{"formula": "ordered Ga₀.₆₂₅Al₀.₃₇₅P₀.₇₅As₀.₂₅", "sg": "Cm, #8", "case": "point defect Si_P (site 4 of 6), substitution level 1/12", "xc": "PET-MAD-S 1.6 (machine-learned potential)", "substitution energy [eV]": 1.6}
{"formula": "InGa3N2Sb2", "sg": "C2", "case": "Sn substituting for Sb, 25% Sn", "xc": "r²SCAN", "average DOS within approximately ±0.4 eV of the Fermi level [states/eV per atom]": 0.215}
{"formula": "Pd3NiSe6", "sg": "R3", "case": "neutral Pd vacancy (site 3 of 3), 30-atom cell, from the pure elements", "xc": "TM", "remark": "doubtful: it includes the strain energy of another functional's geometry", "E_f [eV]": 1.3}
{"formula": "InPt₂Y (010) surface", "sg": "P2₁/m, #11", "case": "8.7 Å thin film", "xc": "SOGGA", "remark": "doubtful: it includes the strain energy of another functional's geometry", "surface energy [J/m²]": 1.6}